## ZrTi2PdNi3P4 (#6)
optPBE-vdW results
remark: doubtful: it includes the strain energy of another functional's geometry
ΔE_f: -0.9 eV per atom

## CsLiTeBr4Cl2 (#5)
PBEsol results
ΔE_f: -1.2 eV per atom

## VIr2Al8 (#71)
r²SCAN results
ΔE_f: -0.6 eV per atom

## PbZnCd2SSe3 (#6)
PBEsol results
ΔE_f: -0.5 eV per atom

## La2Pd4As3Te (#115)
HSE06 results
ΔE_f: -1.1 eV per atom

## Hf4Cu3AgGe8 (#121)
PET-OMAD-S (machine-learned potential) results
ΔE_f: -0.4 eV per atom

## InSbTe3 (#10)
r2SCAN+D4 results
remark: doubtful: it includes the strain energy of another functional's geometry
ΔE_f: -0.3 eV per atom

## CdSiAsP (#24)
HSE06 results
remark: doubtful: it includes the strain energy of another functional's geometry
ΔE_f: -0.2 eV per atom